First-principles data

Formula & Space group & System & Method & Average volume per atom [Å³ per atom] \\
\hline
Co2Pt & #63 & FM configuration & DFT (PBEsol) & 12 \\